PBEsol predicts that a (110)-oriented surface of Cu2CdSiS2Te2 [No. 42] (8.6 Å thick film) has a surface energy of 0.51 J/m2.
r2SCAN+SOC gives a (10-10)-oriented surface of HfPtAl [No. 189] (6.1 Å thick film) a surface energy of 2.28 J/m2.
LDA gives Nb4W2SiGe3 [No. 38] a formation energy of -0.32 eV/atom.
r²SCAN predicts that BaAgVTe3 [P21/m] has a density of states within about 0.4 eV of the Fermi level of 0.370 states/eV per atom, a spin polarisation near the Fermi level of 72.66 % and a largest spin moment on one atom of 2.304 μB.